Calculated properties

amorphous In-Ga-Zn oxide (In:Ga:Zn = 1:4:1), Zn atom (neighbours O at 1.92, 1.96 and 1.98 Å; H at 1.70 Å; nearest metal Ga at 2.88 Å; 1.7 Å from the defect) at an O vacancy holding one H (charge 0; as H on metal; the missing O was bonded to 1 In, 1 Ga and 1 Zn; nearest metals Ga at 1.7 Å, In at 1.8 Å, Zn at 2.1 Å, Ga at 3.5 Å and Zn at 3.6 Å) by HSE06 on r2SCAN geometries (remark: not checked against measurements; a learned potential made the glass; it may ionize in a larger cell; the isotropic part lacks core polarization; this form is never the stable one in HSE06) → zinc-67 isotropic hyperfine constant 102 MHz, ⁶⁷Zn HFC tensor principal value of least magnitude 96.0 MHz, ⁶⁷Zn hyperfine tensor eigenvalue of second-largest magnitude 97.0 MHz, principal value of A(⁶⁷Zn) with the largest magnitude 114 MHz
amorphous oxide with a metal composition of In:Ga:Zn = 1:3:2, Zn atom (neighbours O at 1.93, 2.02, 2.03 and 2.32 Å; H at 1.82 Å; nearest metal Ga at 2.96 Å; 1.82 Å from the defect) at an O vacancy holding one H (charge 0; as H on metal; the missing O was bonded to 1 In, 1 Ga and 1 Zn; nearest metals Zn at 1.8 Å, Ga at 1.8 Å, In at 2.5 Å, Ga at 3.1 Å and Zn at 3.2 Å) by LAK on r2SCAN geometries (remark: not checked against measurements; a learned potential made the glass; the isotropic part lacks core polarization; this form is never the stable one in HSE06) → zinc-67 isotropic hyperfine constant 28.4 MHz, ⁶⁷Zn HFC tensor principal value of least magnitude 26.0 MHz, ⁶⁷Zn hyperfine tensor eigenvalue of second-largest magnitude 26.7 MHz, principal value of A(⁶⁷Zn) with the largest magnitude 32.3 MHz
amorphous Ga-Zn oxide (Ga:Zn = 1:2), Zn atom (neighbours O at 1.93, 1.97, 2.07 and 2.07 Å; nearest metal Ga at 2.87 Å; 1.84 Å from the defect) at an O vacancy (charge +1; the missing O was bonded to 2 Ga and 1 Zn; nearest metals Zn at 1.8 Å, Ga at 1.9 Å, Ga at 2.3 Å, Zn at 2.8 Å and Ga at 3.4 Å) by r²SCAN (remark: not checked against measurements; a learned potential made the glass; it may ionize in a larger cell; the isotropic part lacks core polarization; this form is never the stable one in HSE06) → zinc-67 isotropic hyperfine constant 37.1 MHz, ⁶⁷Zn HFC tensor principal value of least magnitude 34.0 MHz, ⁶⁷Zn hyperfine tensor eigenvalue of second-largest magnitude 36.6 MHz, principal value of A(⁶⁷Zn) with the largest magnitude 40.7 MHz
In-Zn-O in the amorphous phase (In:Zn at. ratio 1:1), Zn atom (neighbours O at 1.93, 1.93 and 1.93 Å; nearest metal In at 2.95 Å; 1.82 Å from the defect) at an O vacancy (charge +1; the missing O was bonded to 3 In and 1 Zn; nearest metals Zn at 1.8 Å, In at 2.1 Å, In at 2.1 Å, In at 2.9 Å and In at 3.1 Å) by HSE06 on r2SCAN geometries (remark: not checked against measurements; a learned potential made the glass; it may ionize in a larger cell; the isotropic part lacks core polarization; this form is never the stable one in HSE06) → zinc-67 isotropic hyperfine constant 141 MHz, ⁶⁷Zn HFC tensor principal value of least magnitude 131 MHz, ⁶⁷Zn hyperfine tensor eigenvalue of second-largest magnitude 134 MHz, principal value of A(⁶⁷Zn) with the largest magnitude 158 MHz
amorphous InGaZnO4 (cooled at 3 K/ps), Zn atom (neighbours O at 1.92, 1.94 and 1.95 Å; nearest metal Ga at 2.89 Å; 1.7 Å from the defect) at an O vacancy (charge +1; the missing O was bonded to 2 Ga and 1 Zn; nearest metals Ga at 1.6 Å, Zn at 1.7 Å, Ga at 2.1 Å, Zn at 3.6 Å and Zn at 3.6 Å) by LAK on r2SCAN geometries (remark: not checked against measurements; a learned potential made the glass; the isotropic part lacks core polarization; this form is never the stable one in HSE06) → zinc-67 isotropic hyperfine constant 118 MHz, ⁶⁷Zn HFC tensor principal value of least magnitude 108 MHz, ⁶⁷Zn hyperfine tensor eigenvalue of second-largest magnitude 110 MHz, principal value of A(⁶⁷Zn) with the largest magnitude 135 MHz
amorphous oxide with a metal composition of In:Ga:Zn = 1:3:6, Zn atom (neighbours O at 1.94, 1.94 and 1.97 Å; nearest metal Ga at 2.62 Å; 5.56 Å from the defect) at an O vacancy holding one H (charge 0; as H on metal; the missing O was bonded to 2 Ga and 2 Zn; nearest metals Zn at 1.8 Å, Zn at 2.2 Å, Ga at 2.7 Å, Ga at 3.1 Å and Ga at 3.4 Å) by HSE06 on r2SCAN geometries (remark: not checked against measurements; a learned potential made the glass; the isotropic part lacks core polarization; this form is never the stable one in HSE06) → zinc-67 isotropic hyperfine constant 130 MHz, ⁶⁷Zn HFC tensor principal value of least magnitude 119 MHz, ⁶⁷Zn hyperfine tensor eigenvalue of second-largest magnitude 127 MHz, principal value of A(⁶⁷Zn) with the largest magnitude 145 MHz
Ga-Zn-O in the amorphous phase (Ga:Zn at. ratio 5:1), Zn atom (neighbours O at 1.94, 1.94, 2.07 and 2.20 Å; nearest metal Ga at 3.12 Å; 2.19 Å from the defect) at an O vacancy (charge +1; the missing O was bonded to 3 Ga and 1 Zn; nearest metals Ga at 1.6 Å, Zn at 2.2 Å, Ga at 2.5 Å, Ga at 2.5 Å and Ga at 3.2 Å) by LAK on r2SCAN geometries (remark: not checked against measurements; a learned potential made the glass; the isotropic part lacks core polarization; this form is never the stable one in HSE06) → zinc-67 isotropic hyperfine constant 2.8 MHz, ⁶⁷Zn HFC tensor principal value of least magnitude 0.7 MHz, ⁶⁷Zn hyperfine tensor eigenvalue of second-largest magnitude 2.1 MHz, principal value of A(⁶⁷Zn) with the largest magnitude 5.6 MHz
In-Zn-O in the amorphous phase (In:Zn at. ratio 1:3), Zn atom (neighbours O at 1.94, 1.99, 2.01 and 2.09 Å; H at 2.18 Å; nearest metal Zn at 2.69 Å; 2.18 Å from the defect) at interstitial H (charge 0; as H on metal; nearest metals Zn at 1.9 Å, Zn at 2.2 Å, Zn at 2.7 Å, Zn at 2.7 Å and Zn at 2.9 Å) by r²SCAN (remark: a learned potential made the glass; the isotropic part lacks core polarization; this form is never the stable one in HSE06) → zinc-67 isotropic hyperfine constant -26.0 MHz, ⁶⁷Zn HFC tensor principal value of least magnitude -23.6 MHz, ⁶⁷Zn hyperfine tensor eigenvalue of second-largest magnitude -25.6 MHz, principal value of A(⁶⁷Zn) with the largest magnitude -28.7 MHz